Pm-3m FeCo(110) on F-43m AlP(110)
functional: r²SCAN+rVV10
remark: this method failed a lab check: work of separation
work of separation: 2.72 J/m²

Fd-3m Ge(100) on Imma SiB3(010), fit 2
functional: r²SCAN+rVV10 with HSE06 band edges
valence offset (film less substrate): 1.20 eV
conduction offset (film less substrate): -0.317 eV

β-Al0.25In0.25Ga1.5O3/β-AlIn0.25Ga0.75O3 heterojunction, pseudomorphic on β-Al0.25In0.25Ga1.5O3(−201)
functional: a dielectric-dependent hybrid + SOC
electron barrier from the first layer into the second: 0.496 eV
calculated first layer's gap: 4.95 eV
calculated second layer's gap: 5.64 eV

rhombohedral NiS (11-20) on hexagonal LaCu2 (10-11)
functional: r²SCAN+rVV10
work of separation: 3.05 J/m²
shortest distance across: 2.21 Å
contact potential: 2.58 eV

orthorhombic SiB3 (010) on cubic AlSb (110)
functional: r²SCAN+rVV10
work of separation: 2.06 J/m²
shortest distance across: 2.11 Å
interface dipole: 1.25 eV

cubic ScPd3 (100) on cubic PbSe (100)
functional: r²SCAN+rVV10
shortest distance across: 2.51 Å
interface dipole: 0.194 eV

orthorhombic Pd2B (110) on top of monoclinic PrCuS2 (001)
functional: r²SCAN+rVV10 with HSE06 band edges
remark: this method failed a lab check: a barrier's change between two metals on one substrate; 4f levels left out
electron barrier: 0.911 eV
hole barrier: 1.15 eV

ZrSe2 on PtSe2
functional: HSE06 with r²SCAN's spin-orbit shift
calculated lower sheet's gap: 1.74 eV
calculated upper sheet's gap: 1.08 eV

monolayer MoSe2 on Ga(010)
functional: r²SCAN+rVV10
unrelaxed work of separation: 0.546 J/m²
spacing: 2.71 Å
work function of the contact: 4.75 eV
change of vacuum level on adding the sheet: -0.267 eV

Fm-3m SrO(100) on Fm-3m KF(100), fit 2
functional: r²SCAN+rVV10 with HSE06 band edges
valence offset (film less substrate): 3.51 eV
conduction offset (film less substrate): -0.117 eV

orthorhombic WP2 (021) on tetragonal InGaSb2 (100) [zincblende (110)]
functional: r²SCAN+rVV10
remark: this method failed a lab check: work of separation
work of separation: 1.07 J/m²

cubic VRh3 (100) on cubic TiC (100)
functional: r²SCAN+rVV10
work of separation: 4.12 J/m²
shortest distance across: 2.02 Å
contact potential: 0.322 eV

cubic CaO (100)/cubic AgI (110), lattice match 2
functional: r²SCAN+rVV10 with HSE06 band edges
valence offset (film less substrate): -0.442 eV
conduction offset (film less substrate): 2.59 eV

OsSi on amorphous HfO2
functional: r²SCAN
remark: a learned potential made the glass; this method failed a lab check: effective work function on HfO₂
effective work function: 4.02 eV

P-421c Pd4S(100) on Fm-3m Cu(110), fit 2
functional: r²SCAN+rVV10
work of separation: 3.56 J/m²
shortest distance across: 2.43 Å
contact potential: 0.214 eV

R-3m KPrS2(10-14) on Fm-3m SrS(100)
functional: r²SCAN+rVV10
work of separation: 1.05 J/m²
shortest distance across: 2.93 Å
interface dipole: 0.198 eV

F-43m ZnS(110) on R-3c CaCO3(21-34)
functional: r²SCAN+rVV10 with HSE06 band edges
valence offset (film less substrate): 1.90 eV
conduction offset (film less substrate): -1.83 eV

Al2O3 (0001) (corundum type)/Ni (111) interface
functional: r²SCAN+rVV10
spacing: 1.93 Å

F-43m ScPtSb(100) on Fm-3m MgSe(100)
functional: r²SCAN+rVV10 with HSE06 band edges
valence offset (film less substrate): 2.29 eV
conduction offset (film less substrate): 0.528 eV

cubic YSe (100) on monoclinic Lu2Si2O7 (110)
functional: r²SCAN+rVV10
remark: this method failed a lab check: work of separation
work of separation: 0.807 J/m²

tetragonal SrGa4 (103) on top of trigonal BaMg2As2 (10-11)
functional: r²SCAN+rVV10 with HSE06 band edges
remark: this method failed a lab check: a barrier's change between two metals on one substrate
electron barrier: 0.441 eV
hole barrier: 1.13 eV

Fm-3m RbH(110) on Fd-3m MgAl2O4(100), fit 3
functional: r²SCAN+rVV10
shortest distance across: 1.66 Å

Pm-3m LuPd(111) on R-3 MgPSe3(0001)
functional: r²SCAN+rVV10
remark: this method failed a lab check: work of separation
work of separation: 2.29 J/m²

cubic HoHg (100) on tetragonal AlInP2 (001) [zincblende (100)]
functional: r²SCAN+rVV10
remark: this method failed a lab check: work of separation
work of separation: 2.52 J/m²

SnSe2/PdSe2 bilayer
functional: r²SCAN+rVV10 with HSE06 band edges
remark: this method failed a lab check: barrier for holes
hole barrier from the lower sheet into the upper: 0.453 eV

monoclinic As2Te3 (001) on rhombohedral Ba2PCl (01-12), lattice match 2
functional: r²SCAN+rVV10
work of separation: 0.617 J/m²
shortest distance across: 2.25 Å
interface dipole: 2.56 eV

cubic GeTe (100)/orthorhombic Pb2OClF (001), lattice match 2
functional: r²SCAN+rVV10 with HSE06 band edges
valence offset (film less substrate): 3.18 eV
conduction offset (film less substrate): 0.125 eV

P63/mmc AuSn(10-11) on Fm-3m SrS(100)
functional: r²SCAN+rVV10
shortest distance across: 2.51 Å
interface dipole: 1.41 eV

ZrNCl/PtTeS bilayer
functional: r²SCAN+rVV10 with HSE06 band edges
remark: this method failed a lab check: barrier for holes
hole barrier from the lower sheet into the upper: 0.886 eV

Si (111) with a Hf overlayer
functional: r²SCAN
interface energy: -0.717 J/m²

orthorhombic Ti2Se (100) on cubic Cu (100)
functional: r²SCAN+rVV10
work of separation: 2.93 J/m²
shortest distance across: 2.39 Å
contact potential: -0.767 eV

P213 ZrOS(110) on P63/mmc MoSe2(0001)
functional: r²SCAN+rVV10 with HSE06 band edges
valence offset (film less substrate): -1.46 eV
conduction offset (film less substrate): 0.618 eV